DFT results

- TaRu8 (I4/mmm): vdW-DF density of states within about 0.2 eV of the Fermi energy 1.153 states/eV per atom
- Sc3CoGa3Ge2 (P-62m, No. 189): HSE density of states within about 0.2 eV of the Fermi energy 0.207 states/eV per atom